Simulation summary

Calculations on the reaction Ru(C6H6)(chd)* → Ru(chd)* + C6H6* on Ru(10-15) precovered with 11.8 H per nm² (1.69 nm² cell, chd: 1,3-cyclohexadiene) with r2SCAN+rVV10//rev-vdW-DF2 (remark: the same calculation in rev-vdW-DF2 missed its lab check on clean surfaces' barriers) yield a transition-state energy relative to the gas-phase reactant of -2.76 eV.

With optB88-vdW//rev-vdW-DF2, we obtain for the transfer of one hydrogen atom from H2O* to the surface, leaving OH*, on Mo(321) initially covered with 2.4 Cp rings/nm² (surface cell area 1.67 nm²) (remark: the same calculation in rev-vdW-DF2 missed its lab check on clean surfaces' barriers; the layer has a lower arrangement that the search missed; any barrier to entering the layer is left out) a transition-state energy relative to the gas-phase reactant of -0.21 eV.

With rev-vdW-DF2, we obtain for the reaction RhCl(PF3)2* → Rh(PF3)2* + Cl* on Rh(211) precovered with 7.9 O per nm² (1.78 nm² cell) (remark: this method missed its lab check on clean surfaces' barriers; the barrier may be far too high, as the path may not begin at the reactant's lowest pose; the saddle has no imaginary mode on a rigid slab; the layer rearranges into a higher form than its reference, and a lower one may exist) a transition-state energy relative to the gas-phase reactant of -2.04 eV.

With rev-vdW-DF2, we obtain for the dissociation step O2(a) → 2 O(a) over Ir(111) with an acac surface density of 3.1 nm⁻² (1.61 nm² cell, acac: acetylacetonate) (remark: this method missed its lab check on clean surfaces' barriers; the layer has a lower arrangement that the search missed; counts from the reactant's rearranged layer; the search may have missed a lower arrangement of the layer; any barrier to entering the layer is left out) a transition-state energy relative to the gas-phase reactant of -1.42 eV.